compound	symmetry	method	splitting of the top two valence bands [eV]
SrCa6O(PO4)4	R-3m	r²SCAN	0.00
SrMgSn2Cl8	P2/m	r2SCAN+rVV10	0.23
tetragonal AgInGeSe4	#82	r2SCAN+rVV10	0.00
trigonal KTlHfF6	#163	r²SCAN	0.36
trigonal Ba3Sc2WO9	#164	r²SCAN	0.01
monoclinic Rb2HoTmS4	#10	r2SCAN+rVV10	0.00
triclinic C13H4F5N	#2	r2SCAN+rVV10	0.10
monoclinic K2TlPaSe4	#10	r2SCAN+rVV10	0.75
K2SrCaF6	P21/c	r²SCAN	0.00
rhombohedral Y6UO12	#148	r²SCAN	0.00
monoclinic NaTiF5	#15	r²SCAN	0.00
rhombohedral KTlSn2Br6	#146	r2SCAN+rVV10	0.51